First-principles data

## Ag_3/m-HfO2(-111) with 2.3 terminal OH/nm² and 2.3 bridging OH/nm², unreacted with the surface
PBEsol results
remark: the same calculation in r2SCAN+rVV10 missed its lab check
energy of the non-flat (heaped or upright) geometry referenced to the flat-lying geometry: 0.17 eV

## zircon-type ZrSiO4, C_i center, in the lowest form on its migration path
HSE06 results
remark: a rival form or path lies close; not checked against measurements
lowest principal value of the elastic dipole tensor for q = -2, EF = E_VBM (positive = expansive): 11.6 eV
middle of the three eigenvalues of the elastic dipole P, charge state q = -2, Fermi level pinned at the VBM, P > 0 for expansion: 16.0 eV
most positive principal value of the elastic dipole tensor for charge state -2, Fermi level pinned at the VBM (positive for an expansive defect): 23.4 eV

## W on the Ru site at the Σ3 (111)[1-10] symmetric tilt grain boundary of CsCl-type RuAl, 1.62 solute atoms per nm²
PBEsol results
remark: not checked against measurements
most-stable-site segregation energy, bulk RuAl same-site reference, negative when bound: -0.80 eV

## the reaction HCOOH* → CHOH* + O* on Mo(321) precovered with 3.0 (CH3)3CN per nm², 1.67 nm² cell
rev-vdW-DF2 results
remark: not checked against measurements; the layer rearranges into a lower form than its reference; the layer has a lower arrangement that the search missed; the search may have missed a lower arrangement of the layer
ΔEr (each adsorbed species calculated separately): -1.20 eV

## gaseous InH2(SMe), name: dihydrido(methanethiolato)indium
binary-encounter-Bethe (BEB) theory on G0W0 levels//ωB97X-D3(BJ) results
remark: not checked against measurements
electron energy at the ionization cross section maximum: 66 eV

## amorphous SiO2 with 2.1 OSiMe3 and 2.1 OH per nm², Hf atom (bonded to 4 I, and to 2 O of the surface) of intact adsorbed HfI4, coverage 0.69 per nm²
r2SCAN ΔSCF on r2SCAN+rVV10 geometries results
remark: its lab check passed, but had no case like this; one small patch, and a learned potential made the glass; the surface is metastable, as it has a lower form; its calibration, in a metal, may not carry over; less sure for a transition metal in a compound
binding energy Eb of the hafnium 4f7/2 level with respect to the vacuum level of the surface without adsorbates (calibrated to one measured line): 21.70 eV

## Si-C bond-breaking step in wet etching of low-k SiCOH (modeled by the Si(OH)3-CH3 cluster) by HF in water, no further explicit waters, etchant at 1 mol/L, associative path
LC-ωPBE-D3(BJ)/SMD//B3LYP-D4 results
remark: this method missed its lab check
maximum Gibbs energy rise from the reactants or any minimum to a later transition state at 25 °C: 159.8 kJ/mol
log10 of the reaction rate per bond in 1/s from the Eyring equation at 25 °C with 1 M etchant: -15.2

## Ga-doped tetragonal (P42/nmc) ZrO2 with Ga on 6.25% of cation sites and compensating vacancies on 1.56% of O sites, clamped to the polar phase's (001) plane at +1% biaxial strain, in its own lowest orientation, one quasi-random Zr30Ga2O63 cell
HSE06 on r2SCAN+rVV10 geometries results
remark: not checked against measurements
ΔE_HOMO relative to the polar Pca2_1 film, aligned at the anions: -0.14 eV
conduction-band offset relative to the polar Pca21 film (anion-aligned): 0.12 eV

## Ru/o-Hf0.5Zr0.5O2/Ru stack in short circuit ((111)-oriented Pca2_1 film, (0001)-oriented metal), 6 cation planes thick, ordered alloy, hcp Ru strained to fit the film, abrupt single-domain model, polarization counted from cubic fluorite, with Pt in place of the metal of the electrode's first plane at its top interface, polarized toward the top interface
r2SCAN+rVV10 results
remark: not checked against measurements
shift of the electron Schottky barrier at the upper interface relative to the unmodified interface: 0.08 eV

## Ga-Zn-O in the amorphous phase (Ga:Zn at. ratio 1:5), O atom (neighbours Ga at 1.89 Å (which has 4 O), Zn at 1.89 Å (3 O), Zn at 2.01 Å (4 O), Zn at 2.06 Å (4 O)), defect-free, quenched sample 2, 1 eV broadening, energy scale calibrated to ZnO's measured peak
LAK with a full core hole on r2SCAN geometries results
remark: not checked against measurements; a learned potential made the glass
peak absorption cross section at the oxygen K edge (1st peak out of 3): 1.06 Mb
absolute height of the 2nd of 3 peaks in the oxygen K-edge absorption spectrum: 1.01 Mb
oxygen K-edge X-ray absorption cross section at peak 3 of 3: 0.59 Mb

## β-Si3N4(0001) with 6.0 NH2 and 6.0 NH per nm², etch step (*N)2(*NH)Si(NH2) + HCl(g) → (*N)2(*NH)SiCl + NH3(g) (HCl replacing NH2), 1.50 nm² cell
r2SCAN+rVV10 results
remark: the saddle covers only a later part of the step
ZPE correction to the activation energy from the adsorbed state: 0.01 eV
ΔZPE‡ (separated reactants → TS): 0.16 eV

## amorphous In-Ga oxide (In:Ga = 2:1), In atom (bonded to 6 O; 3.38 Å from the defect) (the higher in coupling of 2 such) at an O vacancy (charge 0; the missing O was bonded to 2 In and 1 Ga; nearest metals In at 1.7 Å, Ga at 1.9 Å, In at 2.4 Å, In at 3.4 Å and In at 3.4 Å)
LAK on r2SCAN geometries results
remark: such values missed their lab check, which had only other elements; a learned potential made the glass; it may ionize in a larger cell
indium-115 quadrupolar coupling C_Q: 139 MHz

## bond cleavage in CH3OH* to yield CH2OH* and H* on Rh(211) with an acetylacetonate adlayer of 1.7 ligands nm⁻², 1.78 nm² cell, acac: acetylacetonate
r2SCAN+rVV10//rev-vdW-DF2 results
remark: not checked against measurements; the slab's lower magnetic state isn't used
ΔEr (each adsorbed species calculated separately): -0.19 eV

## clean Si(001)-2×1, calculated in a cell of four dimers, neutral S atom on Si's site, 1.18 nm² cell
r2SCAN+rVV10 results
average S-host bond distance d_avg (surface atomic layer): 2.34 Å
⟨d(S–host)⟩ for S in atomic layer 2: 2.40 Å
d̄(S–host), third layer, inter-row site: 2.46 Å
mean nearest-neighbour S–host distance in the third atomic layer, below a dimer row: 2.38 Å
mean S–host bond length in the ninth atomic layer: 2.44 Å

## diamond cubic silicon (Fd-3m), nearest-neighbor Ga_Si–V_Si pair, in its lowest form at each charge
HSE06 results
hydrostatic strain-induced shift in formation energy for charge state q = 0 at ΔV/V = -1.5%: -91 meV
hydrostatic strain-induced shift in formation energy for charge state q = 0 at ΔV/V = +1.5%: 60 meV
ΔEf at -2% biaxial strain in the (001) plane, lowest-energy defect orientation, q = 0: -410 meV
ΔEf at +2% biaxial strain in the (001) plane, lowest-energy defect orientation, q = 0: -25 meV
change in defect formation energy at -1% strain under uniaxial stress along [110] for charge state 0, most favorable orientation: -139 meV
change in defect formation energy at +1% strain under uniaxial stress along [110] for charge state 0, most favorable orientation: -23 meV

## bare a-InGaZnO4, C atom (bonded to 3 H and C; one of 2 alike) of intact adsorbed iPrOH, coverage 0.86 per nm²
PBEsol ΔSCF on r2SCAN+rVV10 geometries results
remark: not checked against measurements; one small patch, and a learned potential made the glass
C 1s core-level shift (CLS) relative to C bonded to 3 H and C in gas-phase iPrOH, averaged over 2 such atoms: -0.13 eV